Simulation summary

We ran r2SCAN+rVV10 on orthorhombic Ag₂CdSnTe₂Se₂ [Fmm2, #42] and found that its formation energy is -0.29 eV/atom.
We ran r2SCAN on the (112) surface of TiCo4Be3 [P4/mmm] (no spin) and found that its γ_surf is 2.94 J/m^2.
When Hg3BeTe4 [I-42m] is calculated with r2SCAN, the formation energy is -0.25 eV/atom.
When ZnIn2SnP4 [I-42m] is calculated with r2SCAN+rVV10, for its lowest face, the surface energy is 0.91 J/m^2 and the ionisation energy (IE) for this crystal face is 5.36 eV.